{"formula": "CsLa3F10", "sg": "Fm-3m", "xc": "DFT-HSE06", "computed bandgap [eV]": 8.9}
{"formula": "hexagonal niobium iron arsenide Nb6FeAs2", "sg": "#189", "xc": "DFT-r2SCAN", "G-modulus [GPa]": 83.9, "Young's modulus [GPa]": 219, "Poisson ratio": 0.31, "ρ_calc [g/cc]": 8.50, "bulk modulus of elasticity [GPa]": 189, "universal elastic anisotropy index": 0.02}